According to DFT-r2SCAN, hydrogen interstitial defect in amorphous In-Ga-Zn oxide of metal composition In:Ga:Zn = 3:1:1 (remark: a learned potential made the glass; not checked against measurements; the RPA puts such levels lower in energy; some of its traps are shallow in r2SCAN, and may ionise in a larger cell) has a standard deviation over samples of the +1/-1 transition level, between each charge's most stable site of 0.13 eV.
At the DFT-r2SCAN level, SrPtSb (strontium platinum antimonide) (P6̄m2, no. 187) (geometry optimized at the r²SCAN level) (remark: without dispersion, so weakly bound layers or chains may lie too far apart) shows a ρλ along the a axis at constant λ of 13.5 ×10⁻¹⁶ Ω m², a resistivity–mean free path product for transport along c, constant-λ approximation of 28.9 ×10⁻¹⁶ Ω m² and a ρ×λ figure of merit (constant mean free path, from the isotropic average of the conductivity tensor) of 16.4 ×10⁻¹⁶ Ω m².
At the rev-vdW-DF2 level, Ta(NH3)I adsorbed on N-terminated ε-TaN(10-11) shows a net Bader charge of the adsorbate of 0.74 e, a ΔΦ upon adsorption (1 adsorbate per 1.12 nm²) of -0.95 eV and a highest harmonic vibrational frequency of the adsorbate of 3429 cm-1.
According to r2SCAN-D4//ωB97X-D3(BJ), gaseous ZrCl2I⁻ (triplet, anion of: dichloroiodozirconium) (remark: the singlet is spin-contaminated, so the true gap may differ much; a ground state's spin is unsure) has a relative electronic energy of the singlet (triplet = 0) of 0.10 eV.
According to optB88-vdW//r2SCAN+rVV10, an inhibitor layer of benzenethiol (bound by PhSH + OH* → C6H5S* + H2O) on amorphous HfO₂ surface bearing 6.7 OH groups per nm² (surface cell area 1.19 nm²) (remark: r2SCAN+rVV10 missed its lab check on layers' densities and losses; one patch of a glass that a learned potential made; the full layer is unfavourable at 200 °C and 100 Pa) has a reaction energy per additional molecule on increasing the coverage from 3.3 to 4.2 nm⁻² of 0.25 eV and a reaction energy per additional molecule on increasing the coverage from 4.2 to 5 nm⁻² of 1.32 eV.
According to DFT-r2SCAN, Si3Ge (P-4m2) with Sb on 2.08% of the Si sites (7.5×10²⁰ cm⁻³) (ordered alloy, periodic array of neutral dopants, site beside 2 Si and 2 Ge, at the undoped r2SCAN lattice, site symmetry mm2, no spin-orbit coupling) (remark: not checked against measurements; another form is close in energy, and other methods may prefer it) has an energy of the conduction valley at 0.33 of the way from Γ to Z relative to the band edge (undoped host) of 0.189 eV and a change on doping in the energy of the conduction valley at 0.33 of the way from Γ to Z relative to the band edge of -0.009 eV.
According to DFT-r2SCAN, Ta-for-Ru substitution at the Σ5 (310)[001] symmetric tilt grain boundary in RuAl of CsCl type (most energetically favourable site, 1 impurity atom per 0.84 nm²) has a r_min(Ta–Ru) measured from the solute of 2.49 Å, a r_min(Ta–Al) measured from the solute of 2.62 Å and a Voronoi volume of the Ta solute of 15.9 Å3.
According to DFT-r2SCAN, hydrogen interstitial defect in amorphous In-Ga-Zn oxide of metal composition In:Ga:Zn = 2:2:1 (charge -1, with H bonded to In at 1.98 Å, Ga at 2.11 Å, In at 2.17 Å, and 2.36 Å from the nearest O) (remark: a learned potential made the glass; this method's wavenumbers just missed their lab check) has a highest-frequency H vibrational mode (harmonic) of 1074 cm-1 and a net Bader charge of H of -0.50 e.